First-principles data

α-cristobalite SiO2(101) slab bearing 4.9 single silanols (≡Si-OH) per square nanometer of surface, band of the bend of NH bonded to N and Ru (mixed with the twist of NH2 bonded to N and Ru; the higher in wavenumber of 2 such; one mode per cell) at the reacting site after the step O-Ru(EtCp)* + N2H4 → O-Ru(NHNH2)* + EtCpH (earlier: Ru(EtCp)(dmpd) binds at O-H and loses dmpd as Hdmpd; dmpd = 2,4-dimethylpentadienyl), 1.6 nm² cell; r2SCAN+rVV10 (remark: not checked against measurements; the product may have lower forms); I_IR per cell (E ⊥ surface): 4.8 km/mol